DFT results

crystal	space group	method	NN H–O separation [angstrom]	NN C–H separation [angstrom]	shortest C–C bond length [angstrom]	NN O–S separation [angstrom]
C₁₄H₂₀O₂S	P1	r2SCAN+rVV10	0.98	1.08	1.33	1.52